Compound	Symmetry	System	Theory	Remark	Result
surface reaction CH3OH(ads) → CH3(ads) + OH(ads) on CO-covered Ir(211) (9.1 CO per nm²)	-	in-plane cell area 1.09 nm²	RPBE//rev-vdW-DF2	only an estimate, as no saddle converged; the reactant is unbound in this method, so this means little	Ea from the adsorbed reactant 2.03 eV
Si	Fd-3m, cubic	substitutional Pd on the Si site at a perfect 60° dislocation, Burgers vector 1/2⟨110⟩, line along ⟨110⟩, glide plane (111), core structure: glide set, with a 5/7 ring and its core atoms paired along the line, one defect per 15.4 Å of line	HSE06 on r2SCAN geometries	the same calculation in r2SCAN missed its lab check	dislocation binding energy for a Fermi level 0.23 eV above the valence band maximum, positive if attractive 2.01 eV; dislocation binding energy for a Fermi level 0.73 eV above the valence band maximum, positive if attractive 2.14 eV
m-HfO2	-	copper-on-hafnium substitution (Cu_Hf), q = -2, S = 1/2, Cu displaced from the lattice site	HSE06 hybrid DFT	-	distance r(Cu–O) to the nearest O (counting atoms neighbouring Cu or its initial position) 1.90 Å; Cu–O bond-stretching force constant (closest O atom among the neighbours of Cu and of its original site) 7.6 eV/Å²; d(Cu–O) for the 2nd closest O neighboring Cu or its starting site 1.92 Å; Cu–O stretching force constant for the 2nd nearest O atom among the neighbors of Cu and of its initial site 6.3 eV/Å²; copper–oxygen separation (3rd closest O atom neighbouring Cu or its initial position) 1.95 Å; stretching constant k(Cu–O) for the 3rd nearest O among atoms neighboring Cu or its starting site 5.1 eV/Å²
bare Ru(0001)	-	C atom (bonded to H, 2 C and Ru; one of 5 alike) of intact adsorbed (benzene)(1,3-cyclohexadiene)ruthenium, coverage 0.99 per nm²	PBEsol ΔSCF on r2SCAN+rVV10 geometries	not checked against measurements; partly dissociated, with a bond stretched by over 18%	core-level C 1s binding-energy shift (relative to C bonded to H, 2 C and Ru in gaseous Ru(C6H6)(chd), a weighted mean over 10 such atoms, after adding the adsorbate-free surface's work function) -0.73 eV
α-Al2O3(0001) (hydroxylated, bridging OH: 15.3 nm⁻²)	-	band of the Al-O stretch of O bonded to two Al and Ru (mixed with the Ru-O stretch of O bonded to two Al and Ru; one mode per cell) at the reacting site after the step O-H* + RuCp2 → O-Ru(C5H5)* + CpH, in-plane cell area of 1.4 nm²	r2SCAN+rVV10	not checked against measurements; the product may have lower forms	integrated IR absorption intensity per cell, polarised along the surface normal 35 km/mol
gaseous Ga(SiMe3)Cl2	-	name: dichloro(trimethylsilyl)gallium	binary-encounter-Bethe (BEB) theory on G0W0 levels//ωB97X-D3(BJ)	not checked against measurements	10 eV total electron ionisation (EI) cross-section 0.0235 Å²; 12 eV total electron ionisation (EI) cross-section 0.586 Å²; 15 eV total electron ionisation (EI) cross-section 3.25 Å²; 20 eV total electron ionisation (EI) cross-section 8.86 Å²; 30 eV total electron ionisation (EI) cross-section 16.2 Å²; 50 eV total electron ionisation (EI) cross-section 21.7 Å²
non-crystalline In–Ga–Zn oxide with [In]:[Ga]:[Zn] = 2:3:1	-	Ga atom (bonded to 4 O; 3.69 Å from the defect) at an O vacancy holding one H (charge -1; as H on metal; the missing O was bonded to 1 In, 2 Ga and 1 Zn; nearest metals Zn at 1.6 Å, Ga at 2.0 Å, Ga at 2.1 Å, In at 2.5 Å and Ga at 2.9 Å)	r2SCAN meta-GGA	such values missed their lab check; a learned potential made the glass; it may ionize in a larger cell; metals trap two of the electrons, and in HSE06 such forms are almost never as stable as charge +1	gallium-71 quadrupolar coupling C_Q -17.1 MHz; η (EFG) 0.84
non-crystalline In–Ga–Zn oxide with [In]:[Ga]:[Zn] = 1:2:1	-	O atom (bonded to 2 Ga and 1 Zn at 1.83 to 2.03 Å), melt-quench model no. 6, without defects	LAK on r2SCAN geometries	such values missed their lab check; a learned potential made the glass	C_Q(¹⁷O) 4.36 MHz
TiN(001)/m-ZrO2(010)/TiN(001) stack with 5.5 extra O atoms per nm²	-	N atom (bonded to 1 Al at 1.90 Å and 4 Ti at 1.97 to 2.37 Å; bonded to the added Al; in the electrode's outer plane) at Al on Ti's site (1.0 Å outside the electrode's outer plane) in a stack	r2SCAN ΔSCF	atoms' shifts narrowly missed their lab check; one small model of the interface; atoms move off their sites	N 1s core-electron binding energy (CEBE) from the Fermi level, with one-line calibration to experiment 396.15 eV; N 1s CLS vs. the average BE in the defect-free electrode interior -1.03 eV
single-layer MoS2 nanosheet	-	one impact of a neutral 25 eV Ne atom, θ = 0°, trajectory passing 1.44 Å from one outermost S and 1.89 Å from a second outermost S, substrate at 0 K, snapshot at the projectile's peak force	RPBE on r2SCAN geometries	not checked against measurements; one trajectory, not a mean	E_pot − E_pot(slab at rest, projectile at ∞) 7.94 eV
Mg interstitial in a-Cu50Zr50	-	inserted into the largest voids, then relaxed, average over sites	r2SCAN meta-GGA	this method missed its lab check; a learned potential made the glass; single hops understate the barrier to diffusion	minimum migration energy for one hop 0.73 eV
a bilayer of ZrSSe (Se-Zr-S from the bottom) on SnSe2 midway between AbC AbC and AbC BcA stacking	-	sites lettered from the bottom, anions in capitals, strained to a common lattice	rev-vdW-DF2	not checked against measurements	dipole potential step (upper vacuum relative to lower vacuum) 59.9 mV
baddeleyite (ZrO2)	-	titanium–fluorine defect pair (Ti_Zr–F_i), lowest formation energy configuration for each q	r2SCAN meta-GGA	not checked against measurements	relaxation volume at charge -2, Fermi level at the top of the valence band 1.4 Å^3; defect relaxation volume in charge state -2 at EF = E_CBM 1.1 Å^3
α-cristobalite SiO2(101) with 4.9 single silanols per nm²	-	band of the bend of OH bonded to Si (mixed with the Si-O stretch of O bonded to Hf and Si; the higher in wavenumber of 2 such; one mode per cell) at the reacting site before the step O-Hf(C5H5)(OH)2* + H2O → O-Hf(OH)3* + CpH (earlier: HfCp(NMe2)3 binds at O-H and loses NMe2 as HNMe2, then H2O replaces the grafted group's NMe2 with OH, releasing HNMe2 (twice)), 1.6 nm² cell	rev-vdW-DF2	not checked against measurements	integrated IR absorption intensity per cell, polarised along the surface normal 90 km/mol
Mo at the Σ3 (112)[1-10] symmetric tilt grain boundary in fcc Rh	-	substituting for Rh, 2.83 solute atoms per nm²	LAK + Landauer transport	the same calculation in r2SCAN missed its lab check on pure metals' clean boundaries; the solute hardly binds there; the solute's site lies off the boundary plane; may not be converged	impurity-induced excess boundary resistance (resistance × area) 0.081 fΩ m²; resistance–area product (RA) 0.429 fΩ m²; average probability of electron reflection 50.0 %; area-normalised Landauer conductance, G/A 1.165 ×10¹⁵ S/m²
reaction MoH2Cp2* → MoH2(Cp)* + (Cp)* on Mo(110) precovered with 11.4 NH per nm²	-	in-plane cell area 1.75 nm²	RPBE//rev-vdW-DF2	it may split as it lands; the reactant is unbound in this method, so this means little	Ea from the adsorbed reactant 2.67 eV
bare β-Si3N4 (0001) surface	-	C atom (in C2F2; bonded to F and C, and to N of the surface) of reacted hexafluorobutadiene (split into C2F3 (on N and Si), C2F2 (on N and Si) and F (on Si)), adsorbed at a surface density of 0.67 × 10¹⁴ per cm²	r2SCAN ΔSCF on r2SCAN+rVV10 geometries	its lab check passed, but had no case like this; the surface is metastable, as it has a lower form; other products may be lower	BE(C 1s) relative to E_vac of the surface prior to adsorption (single-line experimental calibration) 293.21 eV
non-crystalline Ga-Zn oxide of metal composition Ga:Zn = 5:1	-	O atom (bonded to 2 Ga and 1 Zn; 3.99 Å from the defect) at interstitial H (charge +1; as a hydroxyl; nearest metals Ga at 2.3 Å, Ga at 2.4 Å, Ga at 2.6 Å, Zn at 2.6 Å and Ga at 3.1 Å)	LAK on r2SCAN geometries	such values missed their lab check; a learned potential made the glass	C_Q(¹⁷O) 5.31 MHz
zinc-blende SiGe	F-43m	interstitial O next to interstitial O, an ordered alloy, charge 0, Cs symmetry	PBEsol at r2SCAN's lattice	-	length of the shortest O–Si bond at the defect center in a supercell of 64 lattice sites with single-k-point sampling 1.632 Å; O–Si bond length (2nd shortest at the defect, 64-site supercell, single k-point) 1.636 Å
initially bare 4H-SiC(11-20) after adsorption of 29.8 H per nm²	-	removal of one surface atom as SiH4(g), surface area of 1.07 nm² per cell	RPBE//r2SCAN+rVV10	not checked against measurements; a rebuilt layer, which a real surface needn't reach; an upper bound	removal energy at the easiest site found, with any ligands taken from the surface 1.77 eV
first transition state in the aqueous cleavage of the Si-O bond of Si(OH)2-O in the ring Si(OH)2O(SiH2O)2 (a cluster model of strained SiO2) by HF with H3PO4	-	3 further explicit waters, etchant at 1 mol/L, its parts already together, associative path; at this point: Si-F forms	ωB97M-V/SMD//B3LYP-D4	-	Wiberg bond index of the Si–O bond to the leaving group 0.69; q_IAO(central Si) 1.91 e; IAO charge q(O) of the leaving atom -1.01 e; Wiberg bond order (WBO) of the forming silicon–fluorine bond 0.20
zinc-blende-type AlN alloyed with Li and Si at cation fractions of 2.08% and 4.17%, respectively	-	0 GPa, Al45Si2LiN48 quasirandom supercell, single configuration	r2SCAN+rVV10	-	effective coordination of Al atoms 4.0; mean bond length at Al sites 1.887 Å; effective coordination of Li atoms 4.0; mean bond length at Li sites 2.022 Å; effective coordination of Si atoms 4.0; mean bond length at Si sites 1.776 Å
non-crystalline In–Ga–Zn oxide with [In]:[Ga]:[Zn] = 2:1:2	-	O atom (bonded to 1 In, 1 Ga and 1 Zn at 1.86 to 2.17 Å), melt-quench model no. 5, without defects	LAK on r2SCAN geometries	such values missed their lab check; a learned potential made the glass	C_Q(¹⁷O) 4.06 MHz
the gas-phase dissociative ionization e⁻ + TeH(OtBu) → Te(OtBu)⁺ + H + 2 e⁻	-	-	ωB97M-V//ωB97X-D3(BJ)	not checked against measurements	Eth (thermochemical, 0 K) 10.53 eV